DFT results

Calculations on In3IrRh2 in Cmmm with DFT-r2SCAN yield an interband contribution to ε2 at 3 eV of 12 and an interband contribution to ε2 at 5 eV of 7.5.

With DFT-r2SCAN, we obtain for AlCuMn in P4/nmm an interband contribution to ε2 at 0.5 eV of 70, an interband contribution to ε2 at 0.75 eV of 46, an interband contribution to ε2 at 1 eV of 31, an interband contribution to ε2 at 1.25 eV of 21, an interband contribution to ε2 at 1.5 eV of 21 and an interband contribution to ε2 at 2 eV of 26.

With DFT-r2SCAN, we obtain for Ga4Ca3Ge4 in C2/m an interband contribution to ε2 at 0.5 eV of 39, an interband contribution to ε2 at 0.75 eV of 20, an interband contribution to ε2 at 1 eV of 19, an interband contribution to ε2 at 1.25 eV of 14, an interband contribution to ε2 at 1.5 eV of 14 and an interband contribution to ε2 at 2 eV of 20.

Calculations on Ag4Y3Si4 in Immm with DFT-r2SCAN yield an interband contribution to ε2 at 0.5 eV of 36, an interband contribution to ε2 at 0.75 eV of 18, an interband contribution to ε2 at 1 eV of 15, an interband contribution to ε2 at 1.25 eV of 15, an interband contribution to ε2 at 1.5 eV of 15 and an interband contribution to ε2 at 2 eV of 18.

Calculations on CaYCu4 in Imm2 with DFT-r2SCAN yield an interband contribution to ε2 at 0.5 eV of 93, an interband contribution to ε2 at 0.75 eV of 40, an interband contribution to ε2 at 1 eV of 33, an interband contribution to ε2 at 1.25 eV of 29, an interband contribution to ε2 at 1.5 eV of 22 and an interband contribution to ε2 at 2 eV of 14.

With DFT-r2SCAN, we obtain for Zn3CuIr2 in Cmmm an interband contribution to ε2 at 3 eV of 12 and an interband contribution to ε2 at 5 eV of 7.2.

With DFT-r2SCAN, we obtain for erbium monophosphide (ErP) in Fm-3m an interband contribution to ε2 at 0.5 eV of 1.0, an interband contribution to ε2 at 0.75 eV of 0.90, an interband contribution to ε2 at 1 eV of 7.8, an interband contribution to ε2 at 1.25 eV of 11, an interband contribution to ε2 at 1.5 eV of 11 and an interband contribution to ε2 at 2 eV of 10.

Calculations on Au2Mg2Sc in Pmmn with DFT-r2SCAN yield an interband contribution to ε2 at 3 eV of 8.3 and an interband contribution to ε2 at 5 eV of 5.5.

Calculations on In3Zr2Hf in Cmmm with DFT-r2SCAN yield an interband contribution to ε2 at 0.5 eV of 27, an interband contribution to ε2 at 0.75 eV of 18, an interband contribution to ε2 at 1 eV of 13, an interband contribution to ε2 at 1.25 eV of 18, an interband contribution to ε2 at 1.5 eV of 20 and an interband contribution to ε2 at 2 eV of 17.

Calculations on Ag4Mg8Y in I4/mmm with DFT-r2SCAN yield an interband contribution to ε2 at 0.5 eV of 145, an interband contribution to ε2 at 0.75 eV of 58, an interband contribution to ε2 at 1 eV of 32, an interband contribution to ε2 at 1.25 eV of 19, an interband contribution to ε2 at 1.5 eV of 12 and an interband contribution to ε2 at 2 eV of 11.

Calculations on Hf4CN in I41md with DFT-r2SCAN yield an interband contribution to ε2 at 3 eV of 9.4 and an interband contribution to ε2 at 5 eV of 8.4.

With DFT-r2SCAN, we obtain for Na6Au2Ga in R-3m an interband contribution to ε2 at 3 eV of 5.2 and an interband contribution to ε2 at 5 eV of 2.1.

Calculations on GaPt7 in Fm-3m with DFT-r2SCAN yield an interband contribution to ε2 at 0.5 eV of 188, an interband contribution to ε2 at 0.75 eV of 74, an interband contribution to ε2 at 1 eV of 61, an interband contribution to ε2 at 1.25 eV of 44, an interband contribution to ε2 at 1.5 eV of 25 and an interband contribution to ε2 at 2 eV of 21.

Calculations on Pt2Cu3Au in P4/mmm with DFT-r2SCAN yield an interband contribution to ε2 at 3 eV of 11 and an interband contribution to ε2 at 5 eV of 5.2.

With r2SCAN+rVV10, we obtain for Y6Sb2TeSe3 in C2/m an interband contribution to ε2 at 0.5 eV of 49, an interband contribution to ε2 at 0.75 eV of 22, an interband contribution to ε2 at 1 eV of 13, an interband contribution to ε2 at 1.25 eV of 7.0, an interband contribution to ε2 at 1.5 eV of 5.0 and an interband contribution to ε2 at 2 eV of 4.5.

Calculations on Mg3La4 in I4/mmm with DFT-r2SCAN yield an interband contribution to ε2 at 3 eV of 7.3 and an interband contribution to ε2 at 5 eV of 2.7.